First-principles data

crystal	space group	system	method	remark	result
ZnRhF5	C2/c	Zn self-interstitial, under the most favorable growth conditions for the defect	r²SCAN with HSE06 band edges	further charges may be stable	formation energy with Fermi level at valence band top (charge +1) 0.09 eV
Ag2Ta4O11	R-3c	W-for-Ta substitution, 6b (0, 0, 0), μ_i set by the competing phases the host would decompose into	r²SCAN with HSE06 band edges	-	formation energy with Fermi level at valence band top (charge +1) -1.32 eV; formation energy with Fermi level at valence band top (charge 0) 2.01 eV; formation energy with Fermi level at valence band top (charge -1) 5.52 eV; formation energy with Fermi level at valence band top (charge -2) 9.27 eV
Ca2Sb2O7 (calcium pyroantimonate)	Imma	Co-for-Sb substitution, Wyckoff position 4d (0.25, 0.25, 0.75), growth conditions most favorable for the defect	r²SCAN with HSE06 band edges	further charges may be stable	formation energy with Fermi level at valence band top (charge -3) 9.87 eV
scheelite hafnium germanate	-	Sb-for-Ge substitution, under the most favorable growth conditions for the defect	r²SCAN with HSE06 band edges	further charges may be stable	formation energy with Fermi level at valence band top (charge +1) -2.11 eV; formation energy with Fermi level at valence band top (charge 0) 2.15 eV; formation energy with Fermi level at valence band top (charge -1) 6.31 eV